Calculations on BaTe (100) covered by NaInS2 (10-14) with r2SCAN+rVV10 with HSE06 band edges yield a valence band lineup (NaInS2 measured from BaTe) of -1.19 eV and a conduction band lineup (NaInS2 measured from BaTe) of -0.431 eV. Calculations on Sr3GeO (100) covered by SrGd2O4 (001) with r2SCAN+rVV10 with HSE06 band edges (remark: 4f levels left out) yield a valence band lineup (SrGd2O4 measured from Sr3GeO) of -4.37 eV and a conduction band lineup (SrGd2O4 measured from Sr3GeO) of 0.0627 eV.